Computed values

Calculations on an interstitial hydrogen atom next to gold on a lattice site in diamond cubic Si (Fd$\bar{3}$m, #227) (charge +1, spin 1/2, about C1 symmetry, nucleus: Si with 4 Si at 2.36 to 2.37 Å, 3.8 Å from the atom with the most spin) with r²SCAN on HSE06 geometries yield a N↑ − N↓ in the atom's Voronoi cell of 0.027 electrons. Calculations on a vacant carbon site next to silicon-site titanium in 4H-SiC (4H polytype, charge -1, spin 1/2, on the hexagonal site of C and the quasi-cubic site of Si, about Cs symmetry, nucleus: Ti with 3 C at 2.07 to 2.19 Å and 1 Si at 2.63 Å, part of the defect and with the most spin) with DD-PBE0 on HSE06 geometries yield a N↑ − N↓ in the atom's Voronoi cell of 0.308 electrons. With HSE, we obtain for hafnium-site copper in monoclinic HfO$_2$ (P2$_1$/c, #14) (charge -2, spin 1/2, about C1 symmetry, nucleus: Cu with 4 O at 1.91 to 2.11 Å, part of the defect and with the most spin) a N↑ − N↓ in the atom's Voronoi cell of 0.750 electrons, a N$_s$↑ − N$_s$↓ in the atom's PAW sphere of 0.005 electrons, a p contribution to the site's PAW-sphere spin magnetisation of -0.001 electrons and an integrated d spin density inside the atomic PAW sphere of 0.756 electrons. With r²SCAN on HSE06 geometries, we obtain for C on N's site next to C on N's site in beta-Si3N4 (P63/m) (charge -1, spin 1/2, on the N site with 3 Si at a mean 1.73 Å and the N site with 3 Si at a mean 1.73 Å, about C3h symmetry, nucleus: Si with 4 N at 1.73 to 1.74 Å, 4.35 Å from the atom with the most spin, mean of 6 alike) (remark: this charge is never the stable one) a N↑ − N↓ in the atom's Voronoi cell of 0.001 electrons.